PW91 predicts that a two-dimensional structure of AlBCO (remark: doubtful) has an electron affinity of 3.1 eV.